DFT results

Within DD-RSH-CAM, Zr$_{\mathrm{Sc}}$ in YSc$_2$N$_3$ (P-3m1, #164) is found to have a trap level E$_t$ − E$_v$ (+1/0) of 0.92 eV and a donor ionization energy (+1/0) of 0.00 eV.
A (0 1 0) slab of Ba$_3$SrRu$_2$O$_9$ (C2/c, #15) (terminated by 2 Ba (out of Ba$_2$Ru$_2$) over 2 O, 2 O, 2 Ru (out of Ba$_2$Ru$_2$) and 4 O, from the bulk band edges) was studied in r2SCAN, where its CBM depth below vacuum equals 1.9 eV.
A (0001) slab of Nb$_{10}$Si$_7$ (P-31m, #162) (terminated by half a layer of Nb$_2$Si over 3 Si) was studied in r2SCAN, where its vacuum work function equals 3.7 eV.
Within r2SCAN+rVV10 with HSE06 band edges, Al$_{\mathrm{Ga}}$ in Ag$_2$GaAlSe$_4$ (I-4, #82) (in the growth that favours it most) is found to have a ΔE$_f$(q = 0) with the Fermi energy at the VBM of -0.02 eV.
Within r2SCAN+rVV10 with HSE06 band edges, v$_{\mathrm{S}}$ in ordered GeSe$_{0.25}$S$_{0.75}$ (P-1, #2) (site 2i at 0.3 0.81 0.85) (remark: further charges may be stable) is found to have a full width at half maximum of the emission band at 300 K for electron capture at charge -1 of 0.27 eV.
Be$_{\mathrm{B}}$ in Mg$_3$BN$_3$ (P6$_3$/mmc, #194) was studied in r2SCAN with HSE06 band edges (remark: further charges may be stable), where its full width at half maximum of the emission band at 300 K for electron capture at charge 0 equals 0.46 eV.
Strontium dissolved at low concentration in FePd$_2$ (I4/mmm, #139) was studied in r2SCAN (remark: it replaces Pd), where its solution enthalpy at the solid solubility limit equals 2.74 eV and its volume change equals 15.8 Å³ per solute atom.
A (1 0 0) slab of orthorhombic Ca$_2$Ge (terminated by Ca over Ca) was studied in r2SCAN, where its E$_{surf}$ equals 0.9 J m-2.
Within r2SCAN, a (0 0 1) slab of BaBi$_2$F$_8$ (C2/m, #12) (terminated by BaF$_2$ over F and, on the other side, terminated by F over 2 F) is found to have a γ$_{avg}$ of 0.45 J m-2, a bulk CBM minus lowest unoccupied surface-state energy of 0.18 eV and an isotropic part of the mean tensile surface stress of -0.1 N/m.
The Zr$_{\mathrm{Sc}}$–v$_{\mathrm{Sc}}$ center in cubic Sc$_2$O$_3$ was studied in HSE06 (remark: the host may rearrange around Zr_Sc–v_Sc(+1)), where its metastable trap level E$_t$ − E$_v$ (+1/0) equals 1.84 eV and its metastable donor ionization energy (+1/0) equals 3.86 eV.
Within r2SCAN, a (1 1 0) slab of quadruple perovskite BiMn$_7$O$_{12}$ (Cm, #8) (terminated by 2 O over O and, on the other side, terminated by 2 O over Mn$_4$O) is found to have a γ$_{avg}$ of 1.00 J m-2 and an isotropic part of the mean tensile surface stress of 2.9 N/m.
Within r2SCAN, the (001) surface of FePS (P21/c) (ending in P over S, from the bulk band edges) is found to have an ionization potential of 5.6 eV.
Within r2SCAN, the Ga$_{\mathrm{Hf}}$–La$_{\mathrm{Hf}}$ center in ordered Hf$_{0.5}$Zr$_{0.5}$O$_2$ (Pc, #7) (an ordered alloy) (remark: the host may rearrange around Ga_Hf–La_Hf(+1); a lower state of Ga_Hf–La_Hf(+1) may be missing; the host may rearrange around La_Hf(+1)) is found to have a binding energy of the complex for (Ga$_{\mathrm{Hf}}$-La$_{\mathrm{Hf}}$)$^{+1}$ formed from Ga$_{\mathrm{Hf}}^{0}$ + La$_{\mathrm{Hf}}^{+1}$ (> 0 is attractive) of 1.23 eV.
Within r2SCAN, diffusion of interstitial zinc in zinc-blende BAs (net charge 0) (remark: In r2SCAN a form with the displaced host atom further from the guest, or the host further rearranged, lies up to 0.3 eV below the lowest compact form; this method missed its lab check) is found to have a ΔE$_m$ for three-dimensional migration of 0.76 eV.
A (0 0 1) slab of Cs$_4$PbO$_3$ (P2$_1$, #4) (terminated by O over Cs, from the bulk band edges) was studied in r2SCAN+rVV10, where its ionization potential equals 2.5 eV.
The Mg$_{\mathrm{Zn}}$–H$_{\mathrm{i}}$ center in InGaZnO$_4$ (P2/m, #10) (an ordered alloy) was studied in HSE06, where its M$_{tot}$ (q = +1) equals 0 μ_B.
Interstitial S in RbPaS3 (Pm-3m) was studied in HSE06 (remark: further charges may be stable), where its trap level E$_t$ − E$_v$ (0/-2) equals 1.71 eV and its trap depth E$_c$ − E$_t$ (0/-2) equals 0.42 eV.
The Ca$_{\mathrm{Hf}}$–H$_{\mathrm{i}}$ center in baddeleyite-type HfO$_2$ was studied in HSE06 (remark: the host may rearrange around Ca_Hf–H_i(+1); the host may rearrange around Ca_Hf(0)), where its binding energy of the complex for (Ca$_{\mathrm{Hf}}$-H$_{\mathrm{i}}$)$^{+1}$ formed from Ca$_{\mathrm{Hf}}^{0}$ + H$_{\mathrm{i}}^{+1}$ (> 0 is attractive) equals 0.24 eV.
Within r2SCAN, a (1 0 0) slab of ScCoGe (Pnma, #62) (terminated by Sc over Co) is found to have an E$_{surf}$ of 1.9 J m-2.
A (0 1 1) slab of C$_6$H$_3$B$_3$F$_9$K$_3$ (P-1, #2) (terminated by F over F, half a layer of K, BF, H and F) was studied in r2SCAN+rVV10, where its E$_{surf}$ equals 0.3 J m-2.
Sr on La's site next to Zr on La's site in hexagonal La2O3 (P-3m1) was studied in HSE06 (remark: the host may rearrange around Sr_La–Zr_La(-1)), where its acceptor ionization energy (0/-1) equals 4.84 eV, its trap depth E$_c$ − E$_t$ (0/-1) equals 0.47 eV, its trap level E$_t$ − E$_v$ (-1/-2) equals 4.98 eV and its trap depth E$_c$ − E$_t$ (-1/-2) equals 0.33 eV.
Within HSE06, diffusion of interstitial silicon in bulk 2H-WSe$_2$ (doubly positive) (remark: this method missed its lab check) is found to have a diffusion barrier in the (0 0 1) plane of 1.12 eV.
MnCrSe$_4$ (P2/m, #10) was studied in r2SCAN+rVV10, where its out-of-plane distance between a layer's outermost nuclei equals 2.96 Å, its bulk layer spacing d equals 5.65 Å and its shortest distance between atoms in adjacent layers equals 3.47 Å.
Within r2SCAN with HSE06 band edges, Ge$_{\mathrm{P}}$ in orthorhombic CdP$_2$ (site 4a at 0.12 0.44 0.35) is found to have a number of unpaired electrons in the +1 charge state of 0.00, a number of unpaired electrons in the 0 charge state of 1 and a number of unpaired electrons in the -1 charge state of 0.00.